Simulation summary

AlN (aluminium nitride), complex of a hydrogen interstitial defect and a titanium-on-aluminum substitution, charge -2, spin 1, about Cs symmetry, nucleus: Al with 4 N at 1.82 to 1.91 Å, 3.07 Å from the atom with the most spin, mean of 2 alike by r²SCAN on HSE06 geometries (remark: the isotropic part lacks core polarization) → isotropic hyperfine parameter a for ²⁷Al 12.8 MHz, ²⁷Al dipolar hyperfine coupling b (A_∥ = a_iso + 2b) 0.56 MHz